DFT results

With DD-r²SCAN, we obtain for a defect pair of a substitutional S impurity at the N site and a substitutional Mg impurity at the Al site in AlN (minimum-energy configuration at every charge state) (remark: not checked against measurements) a P_min (q = 0), lowest principal value of the elastic dipole tensor Pij (P > 0 for expansion) of 18.4 eV, an intermediate principal elastic dipole component, charge 0 (sign convention: positive = expansive) of 24.1 eV and a P1 in the 0 charge state (elastic dipole principal values ordered P1 ≥ P2 ≥ P3, positive for dilatation of the crystal) of 24.1 eV.